Calculated properties

Formula & Space group & Case & Functional & Remark & Result \\
\hline
the gas-phase dissociative electron attachment e⁻ + ZnMe(O2CH) → ZnMe + O2CH⁻ & - & - & r²SCAN-D4//ωB97X-D3(BJ) & not checked against measurements & thermodynamic threshold (T = 0 K) 1.11 eV \\
the (30-35)[1-210] symmetric tilt grain boundary in hcp Ru & - & - & PBEsol + Landauer transport & the same calculation in r2SCAN missed its lab check & RA 0.668 fΩ m²; average reflection probability R 53.2 %; Landauer G/A 0.7964 ×10¹⁵ S/m² \\
polar o-Hf0.5Zr0.5O2 with 25% of the cations replaced by Ti & - & 0 GPa, one Hf12Zr12Ti8O64 quasirandom supercell, spatially uniform +P to −P switching, cross-plane oxygen motion through Pbcm & HSE06 on r²SCAN+rVV10 geometries & not checked against measurements & polarisation switching barrier 132.0 meV per formula unit \\
indium zinc oxide (amorphous, 1 In per 5 Zn) & - & O atom (bonded to 1 In and 3 Zn at 1.96 to 2.14 Å), pristine structure from quench run 1 & r²SCAN & such values missed their lab check; a learned potential made the glass & ¹⁷O NMR quadrupolar coupling parameter C_Q -2.03 MHz; EFG asymmetry parameter η 0.28 \\
bare RuAl (110) substrate & - & surface Ru atom (bonded to 6 Al and 4 Ru, and to 2 F of the adsorbate; 0.1 Å above the adsorbate-free surface's top heavy atom) beside reacted hexafluorobutadiene (split into 3 × F (on Al and Ru) and C4F3 (on Al and Ru)), surface concentration Γ = 1.00 nm⁻² & RPBE ΔSCF on r²SCAN+rVV10 geometries & its lab check passed, but had no case like this; other products may be lower & Ru 3d5/2 relative binding energy (substrate line set to zero) 0.04 eV \\
single Sb atom on free-standing monolayer 1H-WS2 with a single W vacancy & - & - & rev-vdW-DF2 on r²SCAN+rVV10 geometries & not checked against measurements; a trap on the path costs more to leave; assumes that the spin changes freely; leaving the opening costs more & cross-layer diffusion barrier starting at the landing site 1.28 eV \\
half-Heusler MgNiBi & - & (111)-oriented single crystal, current in the (111) plane at 90° to [10-1], completely diffuse boundary scattering at the surfaces & r²SCAN + a Boltzmann size-effect model & not checked against measurements; its bulk resistivity comes from a calculation that missed its lab check & resistivity at 295 K for a film thickness of 5 nm 22.1 μΩ·cm; resistivity at 295 K for a film thickness of 10 nm 15.9 μΩ·cm; resistivity at 295 K for a film thickness of 20 nm 12.7 μΩ·cm \\
clean (100) surface of TiN & - & reaction [C2H3O2]* + Ru(EtCp)(dmpd) → dmpd* + [C2H3O2]Ru(EtCp)* (Ru(EtCp)(dmpd) = (2,4-dimethylpentadienyl)(ethylcyclopentadienyl)ruthenium) at a full inhibitor layer of acetic acid (bound by AcOH → C2H3O2* + ½ H2; 5.6 per nm²), less one molecule per cell,, lateral cell area: 1.78 nm² & r²SCAN+rVV10 & not checked against measurements; from a constrained structure, not a true saddle & apparent barrier (transition state vs. separated reactants) 3.26 eV; Ea from the adsorbed state 4.54 eV \\
MoSi2 & - & step along [1-11] on the (110) surface, C11b structure, unreconstructed, one layer high, from the vicinal (3 2 -1) surface with terraces 9.8 Å wide, second lowest-energy edge termination in PBEsol at midway chemical potentials, whose least coordinated atom is Si with 5 neighbours, with 1 more Si atom per period than the crystal and its terraces would have & PBEsol & the same calculation in r2SCAN+rVV10 missed its lab check & step formation energy per period at chemical potentials midway between the elemental limits 778 meV; step formation energy β per unit length (chemical potentials halfway between the elemental limits) 172.4 meV/Å; step energy per repeat unit under Mo-rich conditions (Δμ_Mo = 0 relative to elemental Mo) 1231 meV; step energy per repeat unit under Si-rich conditions (Δμ_Si = 0 relative to elemental Si) 326 meV \\
HfO2 (hafnium oxide) & Pca2_1, #29 & aluminum incorporated on the hafnium sublattice (AlHf), charge 0, spin 1/2, about C1 symmetry, nucleus: Hf with 7 O at 2.01 to 2.44 Å, 2.44 Å from the atom with the most spin & DD-PBE0 on HSE06 geometries & a lower, rearranged state exists; the electron may be partly the host's own & atomic spin population (Voronoi partitioning) -0.007 electrons \\
p-OSG (SiCOH) with 2 CH3 per 3 Si (cell composition Si27C18O45H54) & - & reaction Si-O + HF → Si-F + H-O of one molecule with one Si-O bond, one 1.63 Å bond chosen for a low-energy final state, first coordination shell 3 O + 1 C around the attacked Si and 2 Si around the leaving O, whose bond angle is 138° & PBE0-D3(BJ) on r²SCAN+rVV10 geometries & the glass is a bond-switching model & computed electronic gap of the cell at k = 0 before the gas molecule enters 7.82 eV; computed cell bandgap at the Γ point with the molecule adjacent, prior to reaction 7.80 eV; computed Γ-point band gap of the product supercell 7.82 eV \\
gaseous MoO(acac)2⁻ & - & quartet, anion of: bis(acetylacetonato)oxomolybdenum & ωB97M-V//ωB97X-D3(BJ) & a ground state's spin is unsure & relative electronic energy of the doublet state (quartet = 0) -0.23 eV \\
the gas-phase reaction GaF3(OH2) → GaF3 + H2O & - & - & a collision-limit estimate on ωB97M(2)//PBE0-D3(BJ) & not checked against measurements & log10 k∞ (s⁻¹), upper bound, 200 °C 5.3; log10 k∞ (s⁻¹), upper bound, 300 °C 7.2; log10 k∞ (s⁻¹), upper bound, 400 °C 8.5 \\
wurtzite AlN doped with Sc (33.3% of all cation sites), with the dopants restricted to alternating c-planes & - & Al32Sc16N48 supercell, cell shape and volume relaxed to zero stress & LDA & - & a lattice parameter 3.231 Å; c lattice parameter 5.005 Å \\
SiHI3 adsorbed on δ-Ni2Si(100) (b < a < c setting) with Ni termination & - & - & optB88-vdW//rev-vdW-DF2 & the same calculation in rev-vdW-DF2 missed its lab check; some starts fell apart, so it may be short-lived & binding energy to the surface (negative if bound) -2.33 eV; formation energy w.r.t. HI(g) + SiH4(g) + H2(g) -4.39 eV \\
HN(CH3)2/TiSi2(021) adsorption system (C49 phase, Si outermost layer, axes ordered a < c < b) & - & - & rev-vdW-DF2 & this method missed its lab check on binding energies & harmonic free energy of adsorption at 10 Pa and 200 °C 0.17 eV; harmonic free energy of adsorption at 10 Pa and 300 °C 0.42 eV; harmonic free energy of adsorption at 10 Pa and 400 °C 0.67 eV \\
Cu substituting for Ni at the Σ3 (111)[1-10] symmetric tilt grain boundary in CsCl-type NiAl & - & segregant areal density 3.52 nm^-2 & r²SCAN + Landauer transport & this method missed its lab check on pure metals' clean boundaries; may not be converged & ΔγGB (specific resistance change from the clean GB) 0.037 fΩ m²; RA 0.737 fΩ m²; average reflection probability R 44.3 %; Landauer G/A 0.6014 ×10¹⁵ S/m² \\
Σ9 (111)/(-1-15)[1-10] asymmetric tilt grain boundary in bcc Ta & - & - & PBEsol & not checked against measurements; may depend on the cell's size & work of separation (W_sep) 4.50 J/m2 \\
Ni31Si12 & P321 & - & rev-vdW-DF2 & - & formation enthalpy at 298 K including harmonic vibrational contributions -0.475 eV atom⁻¹ \\
gaseous Ir(hfac)(CO)2 & - & name: dicarbonyl(hexafluoroacetylacetonato)iridium & binary-encounter-Bethe (BEB) theory on Hartree-Fock orbitals with an ωB97M-V threshold & not checked against measurements; Hartree-Fock's electronic state may differ from DFT's & Maxwellian EII rate coefficient at kT_e = 2 eV 3.5e-16 m³/s; Maxwellian EII rate coefficient at kT_e = 3 eV 2.8e-15 m³/s; Maxwellian EII rate coefficient at kT_e = 5 eV 1.9e-14 m³/s; Maxwellian EII rate coefficient at kT_e = 10 eV 1.2e-13 m³/s \\
the gas-phase dissociation CHF2CN → CHFCN + F & - & parent molecule: difluoroacetonitrile & ωB97M-V//ωB97X-D3(BJ) & not checked against measurements & dissociation energy at 0 K 4.54 eV \\
second transition state in the aqueous cleavage of the Si-Si bond of Si(OSiH3)(SiH3)(OH)-SiH3 (a cluster model of silicon with oxygen) by HF2⁻ & - & 3 further explicit waters, etchant at 1 mol/L, associative path; at this point: Si-Si breaks & B3LYP-D4/C-PCM & - & Si–Si distance to the leaving group 3.356 Å; unsigned wavenumber of the imaginary mode 56 cm^-1 \\
HfZrO4 (hafnium zirconium oxide) & Pc, #7 & lithium interstitial migration, an ordered alloy, path: the lowest for long-range travel along one line, charge +1 & PBEsol & not checked against measurements & migration energy barrier 1.16 eV \\
a-Si2N2O surface with 1.7 NH2 nm⁻², 3.4 OH nm⁻² and 3.4 NH nm⁻² & - & reaction O-H* + MoO2Cl2 → O-MoO2Cl* + HCl at a full inhibitor layer of (dimethylamino)trimethylsilane (bound by SiMe3(NMe2) + H* → SiC3H9* + C2H7N; 2.5 per nm²), lateral cell area: 1.18 nm² & rev-vdW-DF2//r²SCAN+rVV10 & not checked against measurements; its edge-sharing tetrahedra may be unusually reactive; one patch of a glass that a learned potential made; the slab has a lower form & apparent barrier (transition state vs. separated reactants) 1.12 eV; Ea from the adsorbed state 1.50 eV; E(adsorbed products) − E(separated reactants) 1.03 eV; net reaction energy with reactants and products at infinite separation 0.63 eV \\